Calculated properties

(2×1)-reconstructed Si(100) surface with each dimer atom capped by a single H, band of the Si-H stretch of SiH bonded to three Si (3 modes per cell) at the reacting site before the step Si-H* + CoCp2 → Si-C5H5* + CoH(C5H5), 1.2 nm² per periodic cell
functional: DFT (PBEsol)
remark: not checked against measurements
surface-normal component of the infrared intensity per cell: 41 km/mol

α-cristobalite SiO2(101) with 4.9 single silanols per nm², band of the antisymmetric W-F stretch of F bonded to W (the lower in wavenumber of 2 such; one mode per cell) at the reacting site after the step O-SiMe3* + WF6 → O-WF5* + SiMe3F (earlier: SiMe3(NMe2) binds at O-H and loses NMe2 as HNMe2), 1.6 nm² cell
functional: DFT (PBEsol)
remark: not checked against measurements; the product may have lower forms
surface-normal component of the infrared intensity per cell: 5.1 km/mol